## LiY2AlB8 [Amm2], (131) surface
r2SCAN results
surface energy: 2.0 J/m²

## Te [R-3m]
r2SCAN+rVV10 results
magnetic moment: 0.0 μB per atom

## Bi2Rb3SbF12 [No. 33]
r2SCAN results
shear modulus: 16 GPa
Young's modulus: 41 GPa

## Mn7Co3O11 [No. 4]
r2SCAN+U results
computed band gap: 1.1 eV

## Sn2MgO5 [No. 9]
HSE06 results
computed least direct gap: 3.90 eV
density: 5.99 g/cm³
energy above competing phases: 39 meV/atom

## Ga3La2KGe5As4O2 [No. 6]
HSE06 results
magnetic moment: 0.0 μB per atom

## InMoO3 [R3c]
r2SCAN+U results
density: 6.89 g/cm³
energy above competing phases: 38 meV/atom

## TiCdO3 [No. 33]
r2SCANh results
electronic permittivity: 5.68
lowest optical vibration at Γ: 85 cm⁻¹
highest vibration at Γ, with the longitudinal shift: 804 cm⁻¹

## Na8Cu4Ti3SnO16 [P-1]
r2SCAN+U results
shear modulus: 66 GPa
Young's modulus: 166 GPa

## Ta3CoCu4O12 [No. 146]
r2SCAN+U results
formation energy: -2.0 eV per atom

## W2TaNaSi6N12 [No. 189]
r2SCAN results
bulk modulus: 119 GPa

## Al2HgGeSb4 [No. 121]
r2SCAN results
density: 5.57 g/cm³
energy above competing phases: 47 meV/atom
cohesive energy: 2.80 eV/atom

## MgNd2O3 [No. 71]
PBEsol results
volume: 14 Å³ per atom

## (10-14)-oriented ZrHfN2 surface [No. 166]
r2SCAN results
work function: 2.1 eV

## Si2BP [No. 122]
G0W0 from r2SCAN results
computed least direct gap by G0W0 with spin-orbit coupling: 1.07 eV
computed excess of the least direct gap over the band gap by G0W0 with spin-orbit coupling: 0.00 eV

## TiCu2Gd2PrLaO10 [No. 4]
r2SCAN+U results
density: 7.23 g/cm³

## HfPb2O4 [No. 135]
r2SCANh results
computed least direct gap: 3.43 eV
computed band gap with spin-orbit coupling: 3.23 eV
density: 8.68 g/cm³
energy above competing phases: 15 meV/atom

## AlInP2 [No. 115]
TASK results
computed excess of the least direct gap over the band gap in TASK: 0.00 eV

## Ba3Al2Sb4 [Fdd2]
r2SCAN results
computed least direct gap: 0.28 eV

## BaSnP2S6 [P21]
r2SCAN results
density: 3.33 g/cm³
energy above competing phases: 8 meV/atom
cohesive energy: 3.87 eV/atom

## FeO2 [I-42d]
r2SCAN+U results
shear modulus: 18 GPa
Young's modulus: 42 GPa

## (01-12)-oriented Hf3CN surface [No. 148]
r2SCAN results
work function: 3.2 eV

## Pd3CaO6 [No. 65]
r2SCAN, Reuss's bound at 300 K results
Reuss bulk modulus at 300 K by r2SCAN: 175.6 GPa

## Hf3ZrO8 [P-42m]
PBEsol results
volume: 11 Å³ per atom